DFT results

| Compound | Symmetry | Case | Functional | Remark | Result |
|---|---|---|---|---|---|
| U2N2Te | P-3m1 | - | DFT (PBEsol) | doubtful | largest local magnetic moment (spin contribution) 1.400 μB |
| Ag2CuPO4 | P1 | +0.8% uniaxial strain along [001] | DFT (PBEsol) | - | average electron effective mass 1.06 mₑ |